Calculated properties

At the r2SCAN level, monoclinic rubidium sodium iridium oxide Rb$_{3}$NaIr$_{2}$O$_{8}$ (C2/m, no. 12) shows an electron occupation of the 4p subshell per rubidium atom of 6.0, a Rb 4p-band center vs. VBM (occupied states) of -10.48 eV, an electron occupation of the 5d subshell per iridium atom of 6.1, an Ir 5d-band center vs. VBM (occupied states) of -5.81 eV, an electron occupation of the 2p subshell per oxygen atom of 4.9 and an O 2p-band center vs. VBM (occupied states) of -3.94 eV.
At the r2SCAN level, orthorhombic thallium barium lanthanum oxide TlBa$_{2}$LaO$_{5}$ (Cmc2$_{1}$, no. 36) shows an electron occupation of the 6s subshell per thallium atom of 0.9, a Tl 6s-band center vs. VBM (occupied states) of -5.19 eV, an electron occupation of the 6p subshell per thallium atom of 0.8, a Tl 6p-band center vs. VBM (occupied states) of -2.46 eV, an electron occupation of the 5p subshell per barium atom of 5.9 and a Ba 5p-band center vs. VBM (occupied states) of -10.71 eV.
According to r2SCAN, hexagonal calcium silver arsenide CaAgAs (P6$_{3}$/mmc, no. 194) has an electron occupation of the 4d subshell per silver atom of 9.8, an Ag 4d-band center vs. VBM (occupied states) of -5.74 eV, an electron occupation of the 4s subshell per arsenic atom of 1.8, an As 4s-band center vs. VBM (occupied states) of -11.60 eV, an electron occupation of the 4p subshell per arsenic atom of 4.7 and an As 4p-band center vs. VBM (occupied states) of -3.15 eV.
According to r2SCAN, orthorhombic intermetallic PdPtAg$_{4}$ (Pmmm, no. 47) has an electron occupation of the 4d subshell per palladium atom of 9.5, a DOS-weighted average of E − E$_{F}$ over occupied Pd 4d states of -2.04 eV, an electron occupation of the 5d subshell per platinum atom of 9.3, a DOS-weighted average of E − E$_{F}$ over occupied Pt 5d states of -2.25 eV, an electron occupation of the 4d subshell per silver atom of 9.9 and a DOS-weighted average of E − E$_{F}$ over occupied Ag 4d states of -4.51 eV.
According to r2SCAN, tetragonal intermetallic PtCu$_{4}$Au$_{2}$ (I4/mmm, no. 139) has an electron occupation of the 5d subshell per platinum atom of 9.2, a DOS-weighted average of E − E$_{F}$ over occupied Pt 5d states of -3.31 eV, an electron occupation of the 3d subshell per copper atom of 9.8, a DOS-weighted average of E − E$_{F}$ over occupied Cu 3d states of -2.34 eV, an electron occupation of the 5d subshell per gold atom of 9.7 and a DOS-weighted average of E − E$_{F}$ over occupied Au 5d states of -4.80 eV.
At the r2SCAN level, orthorhombic intermetallic Sc$_{2}$InGa (Pmma, no. 51) shows an electron occupation of the 3d subshell per scandium atom of 1.9, a DOS-weighted average of E − E$_{F}$ over occupied Sc 3d states of -1.83 eV, an electron occupation of the 5s subshell per indium atom of 1.2, a DOS-weighted average of E − E$_{F}$ over occupied In 5s states of -6.26 eV, an electron occupation of the 5p subshell per indium atom of 2.4 and a DOS-weighted average of E − E$_{F}$ over occupied In 5p states of -2.91 eV.
At the r2SCAN level, tetragonal neptunium beryllium aluminum silicide Np$_{2}$Be$_{4}$AlSi$_{3}$ (P$\bar{4}$m2, no. 115) shows an electron occupation of the 3p subshell per silicon atom of 2.6 and a DOS-weighted average of E − E$_{F}$ over occupied Si 3p states of -3.83 eV.
According to r2SCAN, hexagonal magnesium nickel gallium germanide Mg$_{3}$NiGa$_{3}$Ge$_{2}$ (P$\bar{6}$2m, no. 189) has an electron occupation of the 4s subshell per germanium atom of 1.5, a DOS-weighted average of E − E$_{F}$ over occupied Ge 4s states of -8.70 eV, an electron occupation of the 4p subshell per germanium atom of 3.6 and a DOS-weighted average of E − E$_{F}$ over occupied Ge 4p states of -3.13 eV.
At the r2SCAN level, TlIn5S7 (P21/m) shows an electron occupation of the 6s subshell per thallium atom of 1.9, a Tl 6s-band center vs. VBM (occupied states) of -4.22 eV, an electron occupation of the 6p subshell per thallium atom of 0.9, an electron occupation of the 5s subshell per indium atom of 1.0, an In 5s-band center vs. VBM (occupied states) of -5.91 eV and an electron occupation of the 5p subshell per indium atom of 1.5.
According to r2SCAN, cubic intermetallic TiPdAgIn (F$\bar{4}$3m, no. 216) has an electron occupation of the 3d subshell per titanium atom of 2.8, a DOS-weighted average of E − E$_{F}$ over occupied Ti 3d states of -1.66 eV, an electron occupation of the 4d subshell per palladium atom of 9.3, a DOS-weighted average of E − E$_{F}$ over occupied Pd 4d states of -3.41 eV, an electron occupation of the 4d subshell per silver atom of 9.7 and a DOS-weighted average of E − E$_{F}$ over occupied Ag 4d states of -5.59 eV.
At the r2SCAN level, monoclinic intermetallic La$_{4}$Mg$_{7}$Sn$_{6}$ (C2/m, no. 12) shows an electron occupation of the 5d subshell per lanthanum atom of 2.3, a DOS-weighted average of E − E$_{F}$ over occupied La 5d states of -2.09 eV, an electron occupation of the 4f subshell per lanthanum atom of 0.1, a DOS-weighted average of E − E$_{F}$ over occupied La 4f states of -1.41 eV, an electron occupation of the 5s subshell per tin atom of 1.5 and a DOS-weighted average of E − E$_{F}$ over occupied Sn 5s states of -7.66 eV.
At the r2SCAN level, rhombohedral barium platinum zinc phosphide Ba$_{2}$Pt$_{6}$ZnP (R$\bar{3}$m, no. 166) shows an electron occupation of the 5p subshell per barium atom of 6.0, a DOS-weighted average of E − E$_{F}$ over occupied Ba 5p states of -13.58 eV, an electron occupation of the 5d subshell per platinum atom of 9.1, a DOS-weighted average of E − E$_{F}$ over occupied Pt 5d states of -3.18 eV, an electron occupation of the 3d subshell per zinc atom of 10 and a DOS-weighted average of E − E$_{F}$ over occupied Zn 3d states of -7.13 eV.
According to r2SCAN+rVV10, monoclinic rubidium plutonium zirconium sulfide Rb$_{2}$Pu$_{2}$ZrS$_{6}$ (C2/m, no. 12) has an electron occupation of the 3p subshell per sulfur atom of 4.7 and a S 3p-band center vs. VBM (occupied states) of -2.87 eV.
According to r2SCAN+rVV10, monoclinic Mg(ClO$_{4}$)$_{2}$·2H$_{2}$O (C2/m, no. 12) has an electron occupation of the 1s subshell per hydrogen atom of 0.3, a H 1s-band center vs. VBM (occupied states) of -6.56 eV, an electron occupation of the 3p subshell per chlorine atom of 1.4, a Cl 3p-band center vs. VBM (occupied states) of -7.27 eV, an electron occupation of the 2p subshell per oxygen atom of 4.8 and an O 2p-band center vs. VBM (occupied states) of -2.88 eV.
At the r2SCAN+rVV10 level, orthorhombic C$_{6}$H$_{7}$BrClN (Pca2$_{1}$, no. 29) shows an electron occupation of the 2p subshell per carbon atom of 2.8, a C 2p-band center vs. VBM (occupied states) of -4.45 eV, an electron occupation of the 1s subshell per hydrogen atom of 0.6, a H 1s-band center vs. VBM (occupied states) of -6.10 eV, an electron occupation of the 2p subshell per nitrogen atom of 3.9 and a N 2p-band center vs. VBM (occupied states) of -7.79 eV.
According to r2SCAN, tetragonal intermetallic La$_{2}$Rh$_{3}$PdGa$_{4}$ (P$\bar{4}$m2, no. 115) has an electron occupation of the 5d subshell per lanthanum atom of 2.0, a DOS-weighted average of E − E$_{F}$ over occupied La 5d states of -2.73 eV, an electron occupation of the 4f subshell per lanthanum atom of 0.2, a DOS-weighted average of E − E$_{F}$ over occupied La 4f states of -1.87 eV, an electron occupation of the 4d subshell per rhodium atom of 8.4 and a DOS-weighted average of E − E$_{F}$ over occupied Rh 4d states of -2.51 eV.
At the r2SCAN level, hexagonal scandium titanium germanide ScTiGe (P$\bar{6}$2m, no. 189) shows an electron occupation of the 3d subshell per scandium atom of 1.9, a DOS-weighted average of E − E$_{F}$ over occupied Sc 3d states of -1.53 eV, an electron occupation of the 3d subshell per titanium atom of 2.9, a DOS-weighted average of E − E$_{F}$ over occupied Ti 3d states of -1.36 eV, an electron occupation of the 4s subshell per germanium atom of 1.4 and a DOS-weighted average of E − E$_{F}$ over occupied Ge 4s states of -8.83 eV.
According to r2SCAN, Ti2CuSb3 (P-4m2) has an electron occupation of the 5p subshell per antimony atom of 3.6 and a DOS-weighted average of E − E$_{F}$ over occupied Sb 5p states of -3.02 eV.
At the r2SCAN+rVV10 level, tetragonal thallium mercury iodide Tl$_{4}$HgI$_{6}$ (P4/mnc, no. 128) shows an electron occupation of the 6s subshell per thallium atom of 1.9, a Tl 6s-band center vs. VBM (occupied states) of -4.12 eV, an electron occupation of the 6p subshell per thallium atom of 1.0, an electron occupation of the 5d subshell per mercury atom of 10, a Hg 5d-band center vs. VBM (occupied states) of -6.52 eV and an electron occupation of the 5p subshell per iodine atom of 5.3.
According to r2SCAN, orthorhombic iron cobalt silicide Fe$_{5}$Co$_{6}$Si (Immm, no. 71) has an electron occupation of the 3d subshell per iron atom of 6.6, a DOS-weighted average of E − E$_{F}$ over occupied Fe 3d states of -3.66 eV, an electron occupation of the 3d subshell per cobalt atom of 7.8, a DOS-weighted average of E − E$_{F}$ over occupied Co 3d states of -2.96 eV, an electron occupation of the 3p subshell per silicon atom of 3.4 and a DOS-weighted average of E − E$_{F}$ over occupied Si 3p states of -4.91 eV.
According to r2SCAN+rVV10, La4AuSeS2 (P2/m) has an electron occupation of the 4p subshell per selenium atom of 4.4, a DOS-weighted average of E − E$_{F}$ over occupied Se 4p states of -4.02 eV, an electron occupation of the 3p subshell per sulfur atom of 4.5 and a DOS-weighted average of E − E$_{F}$ over occupied S 3p states of -4.47 eV.
According to r2SCAN, rhombohedral intermetallic Sc$_{2}$Au$_{17}$ (R$\bar{3}$m, no. 166) has an electron occupation of the 3d subshell per scandium atom of 1.7, a DOS-weighted average of E − E$_{F}$ over occupied Sc 3d states of -2.25 eV, an electron occupation of the 5d subshell per gold atom of 9.7 and a DOS-weighted average of E − E$_{F}$ over occupied Au 5d states of -4.40 eV.
At the r2SCAN+U level, monoclinic UAg$_{3}$Cl$_{2}$F$_{6}$ (C2/m, no. 12) shows an electron occupation of the 4d subshell per silver atom of 9.9, an Ag 4d-band center vs. VBM (occupied states) of -1.71 eV, an electron occupation of the 6d subshell per uranium atom of 1.3, a U 6d-band center vs. VBM (occupied states) of -5.65 eV, an electron occupation of the 5f subshell per uranium atom of 2.4 and a U 5f-band center vs. VBM (occupied states) of -3.07 eV.
According to r2SCAN+U, trigonal barium magnesium uranium oxide Ba$_{3}$MgU$_{2}$O$_{9}$ (P$\bar{3}$m1, no. 164) has an electron occupation of the 2p subshell per oxygen atom of 4.9 and an O 2p-band center vs. VBM (occupied states) of -2.88 eV.
According to r2SCAN+rVV10, triclinic C$_{24}$H$_{24}$FeN$_{6}$O$_{2}$S$_{2}$ (P$\bar{1}$, no. 2) has an electron occupation of the 2p subshell per carbon atom of 2.5, a C 2p-band center vs. VBM (occupied states) of -6.62 eV, an electron occupation of the 2p subshell per oxygen atom of 4.6, an O 2p-band center vs. VBM (occupied states) of -6.17 eV, an electron occupation of the 3p subshell per sulfur atom of 4.3 and a S 3p-band center vs. VBM (occupied states) of -3.57 eV.
According to r2SCAN+rVV10, triclinic C$_{24}$H$_{22}$Cl$_{2}$CoN$_{6}$O$_{2}$ (P$\bar{1}$, no. 2) has an electron occupation of the 3d subshell per cobalt atom of 7.3, a Co 3d-band center vs. VBM (occupied states) of -1.85 eV, an electron occupation of the 2p subshell per carbon atom of 2.7, a C 2p-band center vs. VBM (occupied states) of -5.82 eV, an electron occupation of the 2p subshell per oxygen atom of 4.7 and an O 2p-band center vs. VBM (occupied states) of -3.55 eV.
According to r2SCAN, triclinic La$_{2}$B$_{4}$O$_{9}$ (P$\bar{1}$, no. 2) has an electron occupation of the 5d subshell per lanthanum atom of 1.1, a La 5d-band center vs. VBM (occupied states) of -2.59 eV, an electron occupation of the 4f subshell per lanthanum atom of 0.2, a La 4f-band center vs. VBM (occupied states) of -1.63 eV, an electron occupation of the 2p subshell per boron atom of 1.0 and a B 2p-band center vs. VBM (occupied states) of -5.14 eV.
At the r2SCAN+rVV10 level, C4H10TeS2Br4 (P1) shows an electron occupation of the 3p subshell per sulfur atom of 4.0, an electron occupation of the 4p subshell per bromine atom of 5.4 and a Br 4p-band center vs. VBM (occupied states) of -1.60 eV.
According to r2SCAN, triclinic copper gold germanide Cu$_{7}$Au$_{4}$Ge (P$\bar{1}$, no. 2) has an electron occupation of the 3d subshell per copper atom of 9.8, a DOS-weighted average of E − E$_{F}$ over occupied Cu 3d states of -2.83 eV, an electron occupation of the 5d subshell per gold atom of 9.7, a DOS-weighted average of E − E$_{F}$ over occupied Au 5d states of -4.72 eV, an electron occupation of the 4s subshell per germanium atom of 1.6 and a DOS-weighted average of E − E$_{F}$ over occupied Ge 4s states of -8.97 eV.
According to r2SCAN, trigonal rubidium manganese osmium oxide RbMnOsO$_{6}$ (P312, no. 149) has an electron occupation of the 4p subshell per rubidium atom of 6.0, a Rb 4p-band center vs. VBM (occupied states) of -9.28 eV, an electron occupation of the 3d subshell per manganese atom of 4.8, a Mn 3d-band center vs. VBM (occupied states) of -3.88 eV, an electron occupation of the 5d subshell per osmium atom of 4.8 and an Os 5d-band center vs. VBM (occupied states) of -5.98 eV.
According to r2SCAN, Ti4Mn3Co (Pmmm) has an electron occupation of the 3d subshell per titanium atom of 3.0, a DOS-weighted average of E − E$_{F}$ over occupied Ti 3d states of -1.88 eV, an electron occupation of the 3d subshell per manganese atom of 5.9, a DOS-weighted average of E − E$_{F}$ over occupied Mn 3d states of -1.93 eV, an electron occupation of the 3d subshell per cobalt atom of 7.8 and a DOS-weighted average of E − E$_{F}$ over occupied Co 3d states of -2.49 eV.
At the r2SCAN level, Mn3NiIr4 (Pmmm) shows an electron occupation of the 3d subshell per manganese atom of 5.6, a DOS-weighted average of E − E$_{F}$ over occupied Mn 3d states of -3.03 eV, an electron occupation of the 3d subshell per nickel atom of 8.7, a DOS-weighted average of E − E$_{F}$ over occupied Ni 3d states of -2.06 eV, an electron occupation of the 5d subshell per iridium atom of 8.0 and a DOS-weighted average of E − E$_{F}$ over occupied Ir 5d states of -3.41 eV.